Calculated properties

| Compound | Symmetry | System | Method | Remark | Result |
|---|---|---|---|---|---|
| CoSiGe | F-43m | - | LDA | - | bulk modulus 157 GPa |
| RhAsS(001) | P213 | 11.5 Å film | r²SCAN | - | ionization energy 5.2 eV |
| HfTi3Pd2 | P4mm | neutral Pd vacancy (8-fold site), 24-atom cell, from the pure elements | r2SCAN+rVV10 | - | formation energy 2.6 eV |
| Fe2Sb3 | R-3c | (10-11) surface, 5.2 Å film | PBEsol+DMFT | - | largest lasting moment of a d shell in the paramagnet 2.156 μB; largest instantaneous moment of a d shell 2.486 μB |
| Hf3ZrTi4Al6 | Imm2 | - | TM | - | density of states within about 0.4 eV of the Fermi level 0.615 states/eV per atom |
| double perovskite MgLa2ZrO6(010) | - | 11.5 Å film | r2SCAN+D3(BJ) | - | electron affinity 1.8 eV |
| Ba4SrZn5(110) | P4/mmm | 5.6 Å film | r²SCAN | - | density of states within about 0.2 eV of the Fermi level 1.043 states/eV per atom |
| La6Bi2AsTe3 | P-1 | - | r²SCAN | - | lattice constant a 4.584 Å; lattice constant b 9.234 Å; lattice constant c 10.29 Å |
| Ge5Si9C2 | Pmm2 | neutral Cu interstitial, 32-atom cell | r2SCAN-L | - | density of states within about 0.4 eV of the Fermi level 0.117 states/eV per atom |
| CsRbZn2P2(11-20) | P-3m1 | 8.1 Å film | HISS | doubtful: it includes the strain energy of another functional's geometry | surface energy 0.4 J/m² |
| SrCuP | P63/mmc | substitutional S impurity at the P site, 1 in 8 | r²SCAN | - | lattice constant a 4.084 Å; lattice constant c 8.613 Å; mean distance from the doped site to its 3 nearest neighbours 2.493 Å; change in volume per atom 0.058 % |
| CrCu7 | Fm-3m | Fe substituting for Cr, 1 in 4 | LDA | - | density of states within about 0.4 eV of the Fermi level 0.506 states/eV per atom; spin polarisation near the Fermi level -23.28 %; net spin moment of the cell 13.97 μB; largest spin moment on one atom 3.193 μB |
| Ag2HfCl6 | - | neutral Ag vacancy in a sheet, 36-atom cell | BEEF-vdW | - | net spin moment of the cell 1.004 μB; largest spin moment on one atom 0.095 μB |
| Mg2Pb5Se7 | P-1 | neutral Se vacancy (site 4 of 4), 28-atom cell, from the pure elements | r2SCAN+rVV10 | - | formation energy 2.9 eV |
| InGa2Al4N7 | R3m | substitutional C impurity at the N site (site 5 of 7), 1 in 21 | DD-PBE0 | doubtful | theoretical widest gap near the Fermi level 1.394 eV; net spin moment of the cell 0.000 μB; largest spin moment on one atom 0.000 μB |
| TcF2Cl2 | Cmmm | - | r2SCAN+rVV10 | - | lattice constant a 6.787 Å; lattice constant b 7.234 Å; lattice constant c 3.558 Å |
| Mo2Co3Rh3 | Pm | - | MACE-MPA-0 (machine-learned potential) | - | formation energy -0.1 eV per atom |
| Co3RhNi4Cu6 | Pm | - | PBEsol | - | mean distance from Co to its 12 nearest neighbours 2.493 Å; mean distance from Rh to its 12 nearest neighbours 2.523 Å |
| CrAuF6 | R-3 | substitutional Mn impurity at the Cr site, 1 in 4 | PBEsol | - | net spin moment of the cell 5 μB; largest spin moment on one atom 2.505 μB |
| Ca6Sc2N2BiSb3 | C2 | - | GAM | - | density of states within about 0.4 eV of the Fermi level 0.130 states/eV per atom; energy of mixing from Ca3ScNSb2 and Ca3ScNBi2 in the Immm structure 2.508 meV/atom |
| In3BAs2Sb2 | P1 | substitutional Fe impurity at the In site (site 1 of 3), 1 in 12 | r²SCAN | doubtful | substitution energy 1.3 eV |
| SrCaNI | P-6m2 | neutral N vacancy, 32-atom cell | r²SCAN | - | net spin moment of the cell 1 μB; largest spin moment on one atom 0.069 μB |
| CaPtPdGa5(010) | Imm2 | 11.0 Å film | r²SCAN | - | density of states within about 0.2 eV of the Fermi level 0.429 states/eV per atom |
| Cs2PbZn2S4 | C2/m | - | PBEsol | without LO-TO splitting | highest zone-center phonon 314 cm⁻¹ |